Simulation summary

1. nitrogen at the [11̄0] tilt Σ11 (113) symmetric coincidence-site-lattice grain boundary in FCC Au, one solute atom per 0.71 nm²: PBEsol (remark: only its sign in r2SCAN was checked against measurements) solute-induced change in the work of separation per solute atom in the Rice-Wang model, solute staying where cleavage leaves it (negative = embrittling) -0.43 eV